Simulation summary

- uncovered (110) face of molybdenum, band of the rock of CH3 bonded to two Mo and Pt (2 modes per cell) at the reacting site after the step Pt(MeCp)Me3 → Pt(MeCp)Me2* + Me*, cell area 1.1 nm²: rev-vdW-DF2 (remark: such values missed their lab check in r2SCAN+rVV10; other bonds also changed, which the equation doesn't show; the product may have lower forms) harmonic wavenumber (intensity-weighted mean) 716 cm-1
- amorphous In-Ga oxide (In:Ga = 1:2), O atom (bonded to 1 In and 2 Ga; 2.78 Å from the defect) at an O vacancy holding one H (charge +1; as H on metal; the missing O was bonded to 1 In and 3 Ga; nearest metals Ga at 1.9 Å, Ga at 1.9 Å, Ga at 2.4 Å, In at 2.7 Å and Ga at 3.2 Å): HSE06 on r2SCAN geometries (remark: such values missed their lab check; a learned potential made the glass) quadrupole coupling C_Q of ¹⁷O 4.28 MHz
- Al diffusion along the Σ9 (114)[1-10] symmetric tilt grain boundary in fcc Cu: DFT-r2SCAN (remark: this method missed its lab check) migration barrier of the pair of substitutional Al and a vacancy on Cu sites (along [1-10]) 0.67 eV, migration barrier of the pair of substitutional Al and a vacancy on Cu sites (along [22-1]) 0.75 eV, migration barrier of the Al interstitial or interstitialcy (along [1-10]) 0.54 eV
- clean ZrN(100) surface after uptake of 9.5 Cl atoms/nm², removal of one surface atom as ZrCl4(g), 0.84 nm² surface cell: rev-vdW-DF2//r2SCAN+rVV10 (remark: not checked against measurements; an upper bound) removal energy (at the easiest site found, with any ligands taken from the surface) 3.67 eV
- anatase TiO2 (I41/amd), Co on Ti's site, charge +2, spin 3/2, about C1 symmetry, nucleus: O with 1 Co at 1.76 Å and 2 Ti at 2.02 to 2.08 Å, 1.76 Å from the atom with the most spin: PBEsol on HSE06 geometries (remark: a lower, rearranged state exists; another electronic state than HSE06's) isotropic ¹⁷O hyperfine coupling a -3.78 MHz, axial ¹⁷O hyperfine coupling b (A∥ = a + 2b) -12.3 MHz, quadrupole coupling eQVzz/h of ¹⁷O -4.02 MHz, net spin on the atom (in its Voronoi cell) 0.215 electrons
- fluorinated bixbyite Y2O3(111), with 9.3 F per nm², etch step *YF2 + HCl(g) → *YF2-Cl + H (on 1 O) (HCl splitting its H-Cl bond), Y site with starting neighbours O 2.20, O 2.22, O 2.28, O 2.33, F 2.29, F 2.38 Å, cell area 1.94 nm²: r2SCAN+rVV10 (remark: the surface has many forms, and lower ones may exist) length of the new Y-Cl bond in the product 2.63 Å
- reaction Ru(acac)2* + H* → Ru(acac)* + Hacac* on Al/Ru-terminated RuAl(110), Hacac: acetylacetone (enol), acac: acetylacetonate: RPBE//rev-vdW-DF2 (remark: the saddle is only one stage's, and another may be higher; DFT didn't follow the whole path) activation barrier from the separately adsorbed reactants 1.99 eV
- amorphous In-Ga-Zn oxide (In:Ga:Zn = 5:1:3), O atom (neighbours Ga at 1.88 Å (which has 5 O), Zn at 1.94 Å (5 O), Zn at 2.03 Å (4 O), In at 2.31 Å (6 O); 2.54 Å from the defect) at interstitial H (charge -1; as H on metal; nearest metals Zn at 1.7 Å, Zn at 1.9 Å, In at 2.3 Å, Ga at 2.4 Å and Zn at 3.1 Å): DFT-r2SCAN (remark: not checked against measurements; a learned potential made the glass; usually not the lowest form at this charge; without the cell's charged background, about 0.2 eV higher per unit of positive charge; with the core hole its sign may differ) initial-state O 1s binding-energy shift (relative to its element's mean in the defect-free film) -0.37 eV, initial-state O 1s binding-energy shift (relative to the same atom without the defect) -0.56 eV